Relaxed structures from a DFT study of gaseous AsCl2(OiPr); name: dichloro(isopropoxy)arsine

They can include metastable forms and fragments. An ion may have rearranged or come apart. Learned potentials proposed many of the starting structures.

The neutral form of AsCl2(OiPr) (1 As, 3 C, 2 Cl, 7 H and 1 O atoms, singlet), relaxed in ωB97X-D3(BJ):
14
pbc="F F F"
As 1.883 -1.474 1.152
Cl 2.056 0.233 2.504
Cl 0.19 -2.422 2.153
C 0.219 1.485 -0.571
C -0.121 0.095 -0.058
C -1.24 -0.585 -0.829
O 1.068 -0.728 -0.184
H 0.529 1.437 -1.627
H -0.66 2.143 -0.494
H 1.038 1.924 0.018
H -0.392 0.153 1.009
H -1.438 -1.587 -0.421
H -0.968 -0.684 -1.892
H -2.165 0.01 -0.759

The cation of AsCl2(OiPr) (1 As, 3 C, 2 Cl, 7 H and 1 O atoms, charge +1, doublet), relaxed in ωB97X-D3(BJ):
14
pbc="F F F"
As 1.341 -1.621 1.153
Cl 3.283 -1.499 1.879
Cl 0.019 -1.847 2.76
C -0.084 1.7 -0.616
C -0.3 0.343 0.02
C -0.954 -0.685 -0.883
O 1.074 -0.13 0.387
H 0.486 1.607 -1.553
H -1.066 2.139 -0.845
H 0.447 2.378 0.066
H -0.84 0.436 0.976
H -1.092 -1.654 -0.371
H -0.361 -0.837 -1.798
H -1.954 -0.331 -1.175

The anion of AsCl2(OiPr) (1 As, 3 C, 2 Cl, 7 H and 1 O atoms, charge -1, doublet), relaxed in ωB97X-D3(BJ):
14
pbc="F F F"
As 1.254 -1.936 1.234
Cl -0.3 -3.661 0.417
Cl 2.372 -0.042 2.442
C 0.553 1.472 -0.528
C -0.06 0.216 0.079
C -1.403 -0.158 -0.541
O 0.862 -0.858 -0.118
H 0.744 1.318 -1.603
H -0.126 2.334 -0.411
H 1.505 1.695 -0.025
H -0.192 0.388 1.162
H -1.78 -1.09 -0.097
H -1.286 -0.324 -1.625
H -2.144 0.646 -0.384

The neutral form of AsCl(OiPr) (1 As, 3 C, 1 Cl, 7 H and 1 O atoms, doublet), relaxed in ωB97X-D3(BJ):
13
pbc="F F F"
As -1.965 -1.665 -1.081
Cl -0.758 -1.524 -2.893
C 0.856 -0.849 0.494
C -0.044 0.199 -0.145
C -0.055 1.518 0.612
O -1.409 -0.263 -0.185
H 0.853 -1.783 -0.09
H 0.516 -1.073 1.518
H 1.894 -0.484 0.542
H 0.282 0.376 -1.184
H 0.956 1.953 0.634
H -0.734 2.234 0.128
H -0.392 1.362 1.649

The cation of AsCl(OiPr) (1 As, 3 C, 1 Cl, 7 H and 1 O atoms, charge +1, singlet), relaxed in ωB97X-D3(BJ):
13
pbc="F F F"
As -0.012 -1.931 2.099
Cl -2.078 -1.642 2.06
C 0.911 1.337 0.004
C -0.069 0.19 0.107
C -0.384 -0.511 -1.198
O 0.586 -0.828 1.006
H 0.459 2.127 -0.615
H 1.137 1.764 0.991
H 1.847 1.013 -0.476
H -0.988 0.494 0.631
H -0.857 0.213 -1.878
H 0.535 -0.882 -1.675
H -1.087 -1.346 -1.055

The anion of AsCl(OiPr) (1 As, 3 C, 1 Cl, 7 H and 1 O atoms, charge -1, singlet), relaxed in ωB97X-D3(BJ):
13
pbc="F F F"
As 2.52 -1.204 0.579
Cl 2.486 -0.087 2.612
C -0.531 -0.186 -1.544
C 0.135 0.049 -0.188
C -0.857 0.546 0.864
O 0.719 -1.16 0.255
H -1.296 -0.977 -1.457
H 0.221 -0.514 -2.279
H -1.016 0.732 -1.921
H 0.93 0.81 -0.313
H -1.655 -0.201 1.016
H -1.322 1.5 0.557
H -0.334 0.693 1.82
